[revPBE] hcp Cu in P6_3/mmc, hexagonal: electronic DOS in a window of about ±0.2 eV centered on the Fermi energy = 0.324 states/eV per atom, Fermi velocity averaged over the Fermi surface = 9.950 10⁵ m/s
[PBEsol] Al2Ti(100) surface in Cmmm, orthorhombic, 9.8 Å slab: electronic DOS in a window of about ±0.2 eV centered on the Fermi energy = 0.667 states/eV per atom